Simulation summary

| Crystal | Symmetry | Theory | Result |
|---|---|---|---|
| Ag2Pd14Te9 | I4/m | DFT (r2SCAN) | states at the Fermi level per eV per atom of its element (Ag 4d) 0.046; states at the Fermi level per eV per atom of its element (Pd 4d) 0.29; states at the Fermi level per eV per atom of its element (Te 5s) 0.034; states at the Fermi level per eV per atom of its element (Te 5p) 0.41 |
| HfCuIn₂ | P4/mmm | DFT (r2SCAN) | interband ε2 (0.5 eV) 18; interband ε2 (0.75 eV) 19; interband ε2 (1 eV) 20; interband ε2 (1.25 eV) 18; interband ε2 (1.5 eV) 16; interband ε2 (2 eV) 24 |
| Ca₃Pt₂Ga₃ | Cmcm | DFT (r2SCAN) | mean Bader charge (Ca) 1.38 e; mean Bader charge (Pt) -1.67 e; mean Bader charge (Ga) -0.26 e |
| La₈IrAl₂ | C2/m | DFT (r2SCAN) | colour CIELAB (L*) 83; colour CIELAB (a*) 0.00; colour CIELAB (b*) 0.00; colour CIELAB (C*) 0.00 |
| Cs₂InCrF₆ | Fm3̄m | r²SCAN+U | volume 18.9 Å³ per atom |
| UPo₃ | P2₁/m | r²SCAN+rVV10 | cohesive energy 3.84 eV/atom; density 9.87 g/cm³; formation energy with spin-orbit coupling -0.441 eV/atom |
| Na₃CrH₆ | R3̄ | DFT (r2SCAN) | hole mass (in the ab plane) 32 m_e; hole mass (along c) 45 m_e |
| Cs₃Eu₄Cl₁₂ | Im3̄ | r²SCAN+rVV10 | field gradient Vzz (Cs) -3.99 ×10²¹ V/m²; field gradient's asymmetry (Cs) 0.64; quadrupole coupling size (Cs) 0.331 MHz; highest NQR line (Cs) 0.068 MHz; field gradient Vzz (Eu) 4.23 ×10²¹ V/m²; field gradient's asymmetry (Eu) 0.00 |